Relaxed structures from a DFT study of Ge on As's site at the As core of the 30° Shockley partial in BAs (F-43m)

They can include metastable forms and reference structures, such as a clean host or a free molecule. Learned potentials proposed many of the starting structures, and made any amorphous part.

The defect in the dipole's cell (As287B288Ge, charge -1), relaxed in r2SCAN:
576
Lattice="18.0959 -16.6167 0.8433 17.1672 16.6167 -0.6945 0 0 13.5337" pbc="T T T"
As 10.554 7.95 -0.266
B 12.529 8.636 -0.168
B 24.258 8.641 -0.21
B 14.576 3.105 -0.056
As 14.527 5.177 -0.113
As 20.398 5.178 -0.092
B 16.483 5.866 -0.091
B 22.336 5.876 -0.136
As 16.465 7.938 -0.103
As 22.318 7.938 -0.146
B 18.42 8.625 -0.099
As 12.546 10.72 -0.146
As 18.426 10.697 -0.075
B 14.523 11.399 -0.084
B 20.378 11.384 -0.095
As 18.508 2.413 -0.019
B 20.443 3.11 -0.045
As 14.572 13.474 -0.016
As 20.408 13.456 -0.041
B 16.547 14.167 0.009
As 10.892 -0.377 0.14
As 16.662 -0.352 0.089
B 12.794 0.33 0.08
B 18.592 0.341 0.068
B 22.655 -2.407 0.224
B 10.933 -2.465 0.254
As 24.71 -5.853 0.38
B 9.055 -5.299 0.405
As 9.043 -3.277 0.39
As 26.687 -3.017 0.422
As 7.091 -5.933 0.498
B 26.683 -5.13 0.472
B 5.181 -2.469 0.606
As 5.225 -0.362 0.741
B 28.708 -2.374 0.775
B 3.339 0.348 0.831
As 34.774 -0.355 0.972
B 32.858 0.353 1.019
As 3.547 2.431 1.008
B 5.553 3.114 1.082
As 28.854 -0.295 1.156
As 5.595 5.189 1.159
B 29.114 3.185 1.296
As 29.139 5.234 1.324
B 7.581 5.854 1.319
B 25.252 5.914 1.444
B 9.566 8.662 1.391
As 9.646 2.357 1.498
As 27.181 2.523 1.487
As 11.563 5.168 1.496
As 23.321 5.195 1.542
As 13.517 7.944 1.541
As 25.24 7.962 1.451
As 21.434 2.421 1.646
B 11.605 3.089 1.565
B 23.359 3.128 1.584
As 17.47 5.175 1.611
B 13.528 5.866 1.559
B 19.416 5.865 1.6
As 19.397 7.933 1.588
B 15.482 8.63 1.584
B 21.343 8.623 1.558
As 15.495 10.706 1.609
As 21.344 10.686 1.576
B 17.458 11.393 1.627
As 8.081 -0.559 1.694
B 21.532 0.35 1.729
As 15.574 2.412 1.662
B 17.518 3.104 1.66
As 17.5 13.468 1.688
B 19.458 14.162 1.678
B 17.751 -13.474 1.845
As 13.747 -0.36 1.803
As 19.6 -0.349 1.761
As 25.397 -0.294 1.753
B 9.896 0.305 1.815
B 15.677 0.34 1.772
As 15.793 -14.173 1.855
As 17.798 -11.402 1.907
B 19.761 -10.713 1.925
As 19.779 -8.638 1.95
B 15.866 -7.944 1.946
As 15.85 -5.876 1.934
B 17.797 -5.184 1.923
As 11.908 -3.139 1.946
As 17.751 -3.113 1.873
B 13.836 -2.432 1.887
B 19.696 -2.42 1.871
B 13.914 -10.697 1.959
As 13.919 -8.635 1.977
B 21.744 -7.949 1.993
As 21.737 -5.871 1.975
B 11.944 -5.208 1.991
B 23.7 -5.172 2.036
As 23.667 -3.092 1.966
B 25.62 -2.357 2.022
As 25.695 -8.662 2.14
B 10.024 -7.979 2.08
As 10.015 -5.931 2.086
B 8.075 -2.56 2.082
As 27.678 -5.854 2.209
B 6.119 -5.249 2.215
As 6.135 -3.194 2.249
B 27.167 0.571 2.174
B 29.664 -5.192 2.377
B 6.344 0.308 2.414
As 29.706 -3.112 2.451
B 31.71 -2.44 2.527
As 2.382 -0.36 2.504
B 0.464 0.348 2.554
As 31.904 -0.354 2.696
B 30.027 0.349 2.776
As 6.554 2.379 2.767
As 30.081 2.453 2.928
B 28.169 5.922 3.037
B 8.576 3.026 3.091
B 26.208 3.288 3.14
As 8.578 5.135 3.057
As 26.207 5.291 3.133
As 10.553 7.951 3.118
B 10.554 5.853 3.151
B 22.343 5.875 3.246
As 22.322 7.938 3.237
B 12.528 8.638 3.218
B 24.266 8.629 3.173
As 12.543 10.723 3.24
As 12.619 2.399 3.305
As 24.325 2.459 3.279
B 14.572 3.102 3.329
B 20.45 3.108 3.336
As 14.524 5.175 3.271
As 20.403 5.177 3.291
B 16.481 5.865 3.293
As 16.464 7.937 3.279
B 18.42 8.626 3.284
As 18.429 10.698 3.306
B 14.52 11.4 3.304
B 20.383 11.387 3.287
As 20.419 13.46 3.34
B 18.614 0.342 3.447
B 24.361 0.369 3.392
As 18.515 2.414 3.363
As 14.565 13.476 3.375
B 16.539 14.168 3.398
As 18.703 -14.177 3.526
B 20.68 -13.479 3.55
As 16.681 -0.351 3.468
As 22.476 -0.336 3.46
B 12.741 0.329 3.485
B 14.849 -13.464 3.575
As 14.881 -11.396 3.629
As 20.734 -11.405 3.618
B 16.831 -10.706 3.61
As 16.842 -8.636 3.633
B 18.797 -7.946 3.637
As 18.784 -5.874 3.624
B 14.869 -5.189 3.626
B 20.738 -5.185 3.646
As 14.826 -3.12 3.579
As 20.694 -3.113 3.589
B 10.925 -2.457 3.645
B 16.762 -2.423 3.553
B 22.641 -2.406 3.611
As 10.808 -0.391 3.551
B 22.711 -10.722 3.68
As 11.005 -8.651 3.746
As 22.733 -8.639 3.702
B 12.945 -7.949 3.681
As 12.93 -5.887 3.67
B 24.707 -7.952 3.797
As 24.713 -5.855 3.763
B 9.031 -5.237 3.793
As 9.012 -3.17 3.786
As 26.702 -3.031 3.799
As 7.09 -5.93 3.882
B 26.689 -5.137 3.852
B 5.207 -2.476 3.988
B 27.229 0.566 3.998
B 28.736 -2.391 4.137
As 5.341 -0.388 4.101
B 3.413 0.34 4.186
As 34.748 -0.355 4.383
As 28.986 -0.318 4.416
B 32.827 0.352 4.433
As 3.56 2.427 4.383
B 5.56 3.104 4.454
As 5.599 5.186 4.536
B 29.134 3.193 4.646
As 27.213 2.514 4.718
As 29.146 5.237 4.697
B 7.583 5.853 4.701
B 9.566 8.662 4.776
As 9.621 2.353 4.888
B 11.594 3.08 4.949
As 11.558 5.163 4.88
As 23.319 5.197 4.934
B 13.526 5.862 4.942
B 25.25 5.917 4.857
As 13.516 7.941 4.924
As 25.239 7.964 4.854
B 21.342 8.62 4.941
As 25.524 -0.279 5.013
As 15.579 2.412 5.042
As 21.43 2.422 5.039
B 17.521 3.105 5.041
B 23.354 3.131 4.975
As 17.471 5.175 4.993
B 19.417 5.865 4.982
As 19.396 7.932 4.971
B 15.482 8.627 4.967
As 15.497 10.703 4.991
As 21.339 10.682 4.962
B 17.46 11.392 5.009
B 15.69 0.341 5.141
B 21.513 0.349 5.138
As 17.504 13.466 5.068
B 19.464 14.161 5.057
As 15.785 -14.173 5.247
B 17.746 -13.474 5.235
As 13.766 -0.36 5.168
As 19.59 -0.349 5.164
B 9.798 0.298 5.246
As 17.796 -11.401 5.293
B 13.918 -10.694 5.338
B 19.76 -10.711 5.31
As 19.779 -8.635 5.334
B 15.867 -7.943 5.33
As 15.85 -5.876 5.319
B 17.796 -5.184 5.308
As 11.916 -3.143 5.325
As 17.75 -3.114 5.259
As 23.68 -3.081 5.344
B 13.842 -2.433 5.265
B 19.693 -2.421 5.258
As 13.922 -8.634 5.36
B 21.745 -7.946 5.377
As 10.018 -5.934 5.449
As 21.741 -5.866 5.358
B 11.948 -5.21 5.369
B 23.707 -5.165 5.417
B 25.645 -2.344 5.385
As 25.695 -8.663 5.523
B 10.025 -7.981 5.452
B 8.046 -2.564 5.546
As 27.674 -5.853 5.595
B 6.114 -5.258 5.602
As 6.116 -3.208 5.65
B 29.658 -5.187 5.766
As 29.693 -3.102 5.847
B 31.69 -2.433 5.919
As 8.035 -0.56 5.913
As 2.413 -0.361 5.865
B 0.496 0.349 5.918
B 6.231 0.332 5.855
As 31.804 -0.341 6.111
B 29.855 0.384 6.199
As 6.529 2.395 6.164
As 30.031 2.465 6.318
As 8.573 5.138 6.444
B 28.175 5.909 6.418
B 8.569 3.032 6.483
B 26.269 3.117 6.511
As 26.242 5.2 6.509
B 10.552 5.852 6.536
As 10.553 7.95 6.501
B 22.337 5.876 6.63
As 22.318 7.938 6.621
B 12.529 8.636 6.599
B 24.259 8.639 6.557
As 12.546 10.72 6.62
B 24.511 0.381 6.74
As 12.629 2.402 6.685
As 18.509 2.413 6.748
As 24.348 2.441 6.654
B 14.578 3.105 6.71
B 20.444 3.11 6.721
As 14.527 5.177 6.654
As 20.398 5.178 6.675
B 16.483 5.866 6.676
As 16.465 7.938 6.663
B 18.42 8.625 6.668
As 18.426 10.696 6.691
B 14.523 11.398 6.683
B 20.378 11.383 6.672
As 20.404 13.455 6.728
As 22.558 -0.337 6.82
B 12.8 0.332 6.844
B 18.594 0.341 6.834
As 14.571 13.474 6.751
B 16.546 14.167 6.775
As 18.713 -14.177 6.905
B 20.688 -13.48 6.929
B 16.757 -2.424 6.938
As 10.904 -0.386 6.919
As 16.666 -0.352 6.855
B 14.825 -13.47 6.962
As 14.872 -11.399 7.014
As 20.737 -11.406 6.998
B 16.826 -10.709 6.994
As 16.841 -8.636 7.017
B 18.797 -7.946 7.021
As 18.786 -5.873 7.008
B 14.865 -5.19 7.01
B 20.742 -5.181 7.029
As 14.822 -3.121 6.965
As 20.701 -3.107 6.97
B 10.94 -2.471 7.023
B 22.655 -2.407 6.991
B 22.714 -10.727 7.062
As 10.999 -8.653 7.128
As 22.734 -8.642 7.084
B 12.942 -7.953 7.064
As 12.926 -5.889 7.055
As 24.71 -5.853 7.147
B 24.707 -7.951 7.18
B 9.054 -5.302 7.168
B 26.683 -5.13 7.239
As 9.052 -3.281 7.166
As 26.687 -3.017 7.189
As 7.091 -5.934 7.267
B 5.178 -2.474 7.377
B 28.708 -2.374 7.542
As 5.229 -0.372 7.515
B 3.343 0.35 7.597
As 34.77 -0.355 7.739
B 32.855 0.353 7.785
As 3.548 2.434 7.776
As 28.853 -0.295 7.923
B 5.555 3.109 7.854
As 5.596 5.189 7.926
B 29.114 3.185 8.063
As 29.139 5.233 8.091
B 7.582 5.855 8.088
B 25.252 5.913 8.211
As 25.24 7.96 8.218
B 9.567 8.662 8.158
As 9.649 2.363 8.268
As 27.181 2.523 8.255
B 11.609 3.09 8.332
As 11.564 5.17 8.263
As 23.321 5.194 8.308
B 13.529 5.866 8.326
As 13.517 7.945 8.308
B 21.343 8.622 8.325
As 21.343 10.685 8.345
As 15.576 2.412 8.429
As 21.434 2.421 8.413
B 17.519 3.104 8.427
B 23.359 3.128 8.35
As 17.47 5.175 8.378
B 19.417 5.865 8.367
As 19.397 7.933 8.355
B 15.482 8.63 8.351
As 15.494 10.706 8.376
B 17.458 11.393 8.394
B 19.456 14.162 8.447
As 8.096 -0.566 8.525
As 19.6 -0.349 8.529
As 25.397 -0.294 8.52
B 15.68 0.341 8.536
B 21.532 0.35 8.496
As 17.499 13.467 8.455
As 15.792 -14.173 8.621
B 17.75 -13.474 8.612
As 17.752 -3.113 8.641
B 19.696 -2.42 8.637
As 13.752 -0.36 8.57
B 9.909 0.31 8.58
As 17.798 -11.402 8.674
B 13.914 -10.698 8.726
B 19.761 -10.712 8.692
As 13.92 -8.636 8.744
As 19.779 -8.637 8.717
B 15.866 -7.944 8.713
As 15.85 -5.876 8.701
As 21.737 -5.871 8.741
B 17.797 -5.184 8.69
As 11.912 -3.142 8.719
As 23.667 -3.092 8.733
B 13.838 -2.433 8.653
B 10.025 -7.983 8.843
B 21.744 -7.949 8.759
B 11.946 -5.21 8.757
B 23.7 -5.172 8.803
B 25.619 -2.357 8.789
As 25.695 -8.661 8.907
As 10.017 -5.935 8.851
B 8.074 -2.574 8.852
B 27.167 0.57 8.941
As 27.678 -5.854 8.975
B 6.119 -5.252 8.983
As 6.13 -3.198 9.023
B 29.664 -5.192 9.144
As 29.706 -3.112 9.218
B 6.345 0.313 9.189
B 31.71 -2.44 9.294
As 2.379 -0.36 9.27
B 0.462 0.349 9.316
As 31.903 -0.354 9.463
B 30.027 0.35 9.543
As 6.559 2.383 9.54
As 30.081 2.453 9.695
As 8.579 5.137 9.825
B 28.169 5.923 9.803
B 8.585 3.029 9.867
B 26.207 3.288 9.907
As 26.207 5.291 9.9
B 10.555 5.855 9.919
As 10.554 7.952 9.885
B 24.266 8.628 9.939
As 24.325 2.459 10.046
As 14.525 5.176 10.038
B 22.343 5.874 10.013
As 16.465 7.938 10.046
As 22.321 7.936 10.004
B 12.528 8.639 9.985
As 12.543 10.724 10.007
As 12.62 2.401 10.073
As 18.514 2.414 10.13
B 14.573 3.103 10.096
B 20.45 3.108 10.103
As 20.403 5.177 10.058
B 16.481 5.865 10.06
B 18.42 8.626 10.051
As 18.429 10.698 10.073
B 14.52 11.4 10.071
B 20.383 11.387 10.055
As 14.565 13.476 10.141
As 20.42 13.46 10.108
As 16.681 -0.351 10.235
As 22.476 -0.336 10.227
B 12.744 0.33 10.243
B 18.614 0.342 10.213
B 24.361 0.369 10.159
B 16.539 14.168 10.165
As 18.702 -14.177 10.292
B 14.848 -13.464 10.342
B 20.679 -13.478 10.319
As 14.826 -3.12 10.347
B 16.762 -2.423 10.32
As 10.816 -0.387 10.329
As 14.88 -11.396 10.396
As 20.734 -11.405 10.384
B 16.831 -10.706 10.377
B 22.711 -10.723 10.447
As 16.842 -8.635 10.4
B 12.945 -7.949 10.447
B 18.797 -7.946 10.404
As 12.93 -5.888 10.438
As 18.784 -5.874 10.392
B 14.869 -5.189 10.393
B 20.738 -5.184 10.413
As 20.694 -3.112 10.356
B 10.923 -2.457 10.41
B 22.641 -2.406 10.378
As 11.004 -8.65 10.512
As 22.733 -8.639 10.468
As 24.713 -5.855 10.53
B 24.707 -7.952 10.564
B 9.033 -5.242 10.551
B 26.689 -5.137 10.619
As 9.013 -3.181 10.565
As 26.702 -3.031 10.566
As 7.09 -5.932 10.652
B 5.207 -2.474 10.763
B 27.229 0.566 10.765
B 28.736 -2.391 10.904
As 5.336 -0.383 10.884
B 3.407 0.34 10.944
As 34.748 -0.355 11.148
As 3.561 2.426 11.15
As 28.986 -0.318 11.184
B 32.827 0.352 11.199
B 5.561 3.106 11.227
As 5.599 5.186 11.302
B 29.134 3.194 11.413
As 27.213 2.515 11.485
As 29.145 5.238 11.464
B 7.584 5.853 11.469
B 9.566 8.663 11.543
As 11.562 5.169 11.648
B 25.25 5.917 11.624
As 25.239 7.964 11.622
As 9.633 2.353 11.656
B 11.595 3.091 11.715
B 23.353 3.131 11.742
As 23.319 5.197 11.701
B 13.528 5.866 11.709
B 19.416 5.864 11.749
As 13.518 7.944 11.691
As 19.394 7.93 11.738
B 15.483 8.629 11.734
B 21.339 8.618 11.708
As 21.338 10.678 11.729
As 25.524 -0.279 11.78
As 15.577 2.412 11.809
As 21.43 2.422 11.806
B 17.52 3.104 11.808
As 17.47 5.174 11.76
As 15.498 10.704 11.758
B 17.461 11.393 11.776
As 17.505 13.466 11.835
B 19.464 14.162 11.825
As 13.763 -0.359 11.935
As 19.588 -0.349 11.932
B 15.687 0.34 11.907
B 21.512 0.349 11.905
As 15.785 -14.173 12.013
B 17.746 -13.474 12.002
As 17.75 -3.114 12.026
B 13.839 -2.432 12.031
B 19.693 -2.421 12.025
B 9.797 0.304 11.996
As 17.796 -11.401 12.06
B 13.918 -10.694 12.105
B 19.76 -10.71 12.077
As 13.921 -8.633 12.127
As 19.779 -8.635 12.101
B 15.866 -7.943 12.097
B 21.745 -7.946 12.144
As 15.85 -5.876 12.086
As 21.741 -5.866 12.124
B 11.947 -5.209 12.135
B 17.796 -5.184 12.075
As 11.913 -3.141 12.094
As 23.68 -3.081 12.111
B 10.025 -7.98 12.218
As 10.016 -5.933 12.217
B 23.707 -5.165 12.184
B 25.645 -2.344 12.152
As 25.696 -8.663 12.29
B 8.046 -2.572 12.306
As 27.675 -5.852 12.362
B 6.107 -5.26 12.37
As 6.126 -3.213 12.417
B 29.658 -5.187 12.533
As 29.693 -3.101 12.614
Ge 8.03 -0.558 12.63
As 2.413 -0.36 12.631
B 6.225 0.341 12.626
B 31.691 -2.433 12.686
B 0.496 0.349 12.682
As 31.806 -0.341 12.878
As 6.524 2.389 12.932
B 29.856 0.384 12.966
As 30.032 2.465 13.085
B 8.566 3.028 13.245
As 8.574 5.134 13.21
B 28.174 5.911 13.185
B 26.269 3.118 13.278
As 26.242 5.201 13.276
B 10.552 5.853 13.302
As 24.348 2.441 13.421
B 24.511 0.381 13.507
As 12.627 2.402 13.451
As 22.558 -0.337 13.587
As 18.713 -14.177 13.671
B 14.826 -13.47 13.729
B 20.688 -13.481 13.695
As 14.82 -3.12 13.731
As 20.701 -3.108 13.737
B 16.756 -2.423 13.705
As 14.872 -11.399 13.781
As 20.738 -11.407 13.765
B 16.827 -10.709 13.761
B 22.714 -10.727 13.828
As 16.841 -8.637 13.784
B 12.941 -7.952 13.831
B 18.797 -7.946 13.788
As 12.924 -5.888 13.822
As 18.786 -5.873 13.775
B 14.864 -5.189 13.777
B 20.742 -5.182 13.796
As 10.998 -8.65 13.896
As 22.734 -8.642 13.85
B 24.707 -7.952 13.947
